According to DFT (r2SCAN), a Lu_Y center in Y2ScGa9 intermetallic (space group P4/mmm, tetragonal) (1 in 4) has an energy of substitution of 0.15 eV.

At the r2SCAN+rVV10 level, a Pb_Sn center in strontium tin oxide SrSnO3 (space group Cmcm, orthorhombic) (1 in 6) (remark: doubtful: it includes the strain energy of another functional's geometry) shows an energy of substitution of 2.67 eV.

At the r2SCAN+SOC level, Al substituting for Si in MgLaRhSi2 (space group I-4m2) (1 in 10) shows an energy of substitution of 0.87 eV.

According to DFT (r2SCAN), a P_C center (3-fold site) in yttrium chromium carbide Y2Cr2C3 (space group C2/m, monoclinic) (1 in 12) has an energy of substitution of -0.69 eV.

At the DFT (r2SCAN) level, a Li_Al center (site 1 of 2) in D022 TiAl3 (1 in 27) shows an energy of substitution of 1.24 eV.

According to rev-vdW-DF2, a Sb_Nb center (8-fold site) in Mn5Si3-type Nb5Si3 (1 in 20) (remark: doubtful: it includes the strain energy of another functional's geometry) has an energy of substitution of 3.79 eV.

According to DFT (r2SCAN), a Br_F center in K3SeO4F (space group I4/mcm, tetragonal) (1 in 4) has an energy of substitution of 2.32 eV.

According to r2SCAN+D3(BJ)-ATM, a Nb_Cu center (site 1 of 2) in kesterite Cu2ZnSnSe4 (space group I-4, tetragonal) (1 in 10) has an energy of substitution of 1.36 eV.